First-principles data

- ScPdNi2 (P4/mmm), Au substituting for Pd, 1 in 8: EV93 (remark: doubtful: the average over energy may be far from the value at the Fermi level itself, and can even change the other way) spin polarization near EF -29.52 %
- Ba₃Mn₂CoO₉ (R3m): vdW-DF-C09 (remark: doubtful: the smearing may have much effect on the result) spin polarization near EF -28.46 %
- WZn₆ (Fm3̄m), Cr on the W site (Cr_W), 1 out of 4: HISS spin polarization near EF -50.51 %, maximum site-projected spin moment 3.733 μ_B
- Co₂Te₂ClBr (Pmm2), neutral Te vacancy (V_Te) (site 2 of 2), 24 atoms per supercell: r2SCAN+rVV10 spin polarization near EF -22.62 %, net spin magnetization integrated over the cell 6.699 μ_B, maximum site-projected spin moment 2.047 μ_B
- BaMnP (P4/nmm), (100) surface plane, slab thickness = 3.8 Å: DFT (r2SCAN) (remark: doubtful) spin polarization near EF -32.00 %
- Mn2Fe3Pt2Ni3 (P4mm), (110) surface, 3.7 Å film: hybrid DFT (HSE06) (remark: not the ground state; doubtful) spin polarization near EF -0.90 %
- Pd3NiZn2 (Cmmm), (010) surface, 19.0 Å film: hybrid DFT (HSE06) (remark: doubtful) spin polarization near EF 0.16 %
- Ca₆FeN₅ (P6₃/mcm), neutral Fe antisite on the Ca site (Fe_Ca), 24 atoms per supercell: r2SCAN+rVV10 spin polarization near EF 91.93 %, net spin magnetization integrated over the cell 10 μ_B, maximum site-projected spin moment 3.109 μ_B
- Zr₂Ti₂VN₅ (R3m), C on the N site (C_N) (next to 3 V and 3 Zr), 1 out of 20: DFT (PBEsol) (remark: doubtful: the cells may be in different spin or electronic states, so their differences needn't come from the stated change) spin polarization near EF 1.34 %, net spin magnetization integrated over the cell 0.124 μ_B, maximum site-projected spin moment 0.524 μ_B
- FeCo₅Al₄, slab model of the (110) surface, t ≈ 8 Å, outermost Al atoms replaced with Zn: DFT (PBEsol) (remark: doubtful) spin polarization near EF -23.31 %
- Hf₄Co₇Ge₆ (Im3̄m), W on the Hf site (W_Hf), 1 out of 8: DFT (r2SCAN) (remark: doubtful) spin polarization near EF -2.56 %, net spin magnetization integrated over the cell 3.588 μ_B, maximum site-projected spin moment 0.995 μ_B
- V2WMoTe8 (Pmm2), As substituting for Te (next to 2 Mo and 1 V), 1 in 16: DFT (PBEsol) (remark: doubtful: the average over energy may be far from the value at the Fermi level itself, and can even change the other way) spin polarization near EF -14.80 %
- Mg₂RuPt₉ (P4/mmm), Co on the Ru site (Co_Ru), 1 out of 4: DFT (r2SCAN) spin polarization near EF 5.02 %, maximum site-projected spin moment 2.334 μ_B
- Ti₂FeAl₃ (P6₃/mmc), Mn on the Fe site (Mn_Fe), doped with 25% manganese: DFT (PBEsol) (remark: doubtful: the cells may be in different spin or electronic states, so their differences needn't come from the stated change) spin polarization near EF 1.41 %, net spin magnetization integrated over the cell 0.948 μ_B, maximum site-projected spin moment 1.325 μ_B
- Fe₄CoPt₃ (I4/mmm), (100) surface plane, slab thickness = 3.8 Å: DFT (PBEsol) (remark: doubtful) spin polarization near EF -60.84 %
- EuCuGa₃ (I4mm), (100) surface plane, slab thickness = 6.3 Å: DFT (PBEsol) (remark: not the ground state) spin polarization near EF 49.50 %, maximum site-projected spin moment 6.807 μ_B
- RuIr₂Co (I4/mmm), (100) surface plane, slab thickness = 7.5 Å: vdW-DF2 (remark: doubtful: the cells may be in different spin or electronic states, so their differences needn't come from the stated change) spin polarization near EF -2.02 %, maximum site-projected spin moment 1.140 μ_B
- cubic BaFeO₃ (Pm3̄m), Lu on the Ba site (Lu_Ba), 1 out of 8: DFT (PBEsol) (remark: doubtful) spin polarization near EF -31.97 %
- Ni₃Pt₅Pd₆Al₂ (C2): DFT (r2SCAN) spin polarization near EF -39.23 %, maximum site-projected spin moment 0.912 μ_B, enthalpy of mixing ΔH_mix from the I4/mmm end members Pt₄Pd₃Al and Ni₄Pd₃Al -24.90 meV/atom
- VO (P4/nmm), neutral vanadium vacancy (Vac_V), 32 atoms per supercell: DFT (r2SCAN) (remark: doubtful) spin polarization near EF 80.55 %, net spin magnetization integrated over the cell 11 μ_B, maximum site-projected spin moment 2.017 μ_B
- HoTl₃ (Pm3̄m), (111) surface plane, slab thickness = 10.8 Å: DFT (PBEsol) (remark: doubtful) spin polarization near EF -72.33 %
- ScHfRhCo (F4̄3m), (110) surface plane, slab thickness = 6.7 Å: HISS spin polarization near EF 2.71 %, maximum site-projected spin moment 1.766 μ_B
- Fr₂CrSe₂ (Ibam), Bi on the Cr site (Bi_Cr), 1 out of 6: DFT (r2SCAN) (remark: doubtful: the average over energy may be far from the value at the Fermi level itself, and can even change the other way) spin polarization near EF 97.58 %
- Ti₂Co, slab model of the (001) surface, ~10 Å thick ({100} of the parent cubic lattice), outermost Ti replaced by V: DFT (PBEsol) spin polarization near EF 37.98 %
- Sr2MgCu3As4 (C222), Mn substituting for Cu (5-fold site), 1 in 9: hybrid DFT (HSE06) (remark: doubtful) spin polarization near EF -10.01 %
- MnAu₈Cu₂, slab model of the (110) surface, thickness: approx. 8 Å, indexing: ordered cell, substitution: Ag for outermost Au: WC (remark: doubtful) spin polarization near EF -10.20 %
- Hf₂MnIr (P4/mmm), (110) surface plane, slab thickness = 9.0 Å: DFT (PBEsol) spin polarization near EF -49.08 %, maximum site-projected spin moment 2.469 μ_B
- Ta₂Ru₅Co (P4/mmm), neutral Ta vacancy (V_Ta) (next to 4 Co and 8 Ru), 32 atoms per supercell: DFT (r2SCAN) spin polarization near EF -8.12 %, maximum site-projected spin moment 1.726 μ_B
- Fe₂Pd₈Sb (C2/m), (100) surface plane, slab thickness = 6.7 Å: hybrid DFT (HSE06) (remark: doubtful) spin polarization near EF -15.92 %
- TiAg₂Al (P4/mmm), (110) surface plane, slab thickness = 6.3 Å: r2SCAN+rVV10 spin polarization near EF 23.01 %, maximum site-projected spin moment 1.427 μ_B
- HfNb2TiO8 (C2): hybrid DFT (HSE06) (remark: doubtful) spin polarization near EF 3.68 %
- Zr₃VIn₂C₂ (P3m1), B on the C site (B_C) (next to 3 V and 3 Zr), 1 out of 8: hybrid DFT (HSE06) spin polarization near EF -1.13 %, maximum site-projected spin moment 1.485 μ_B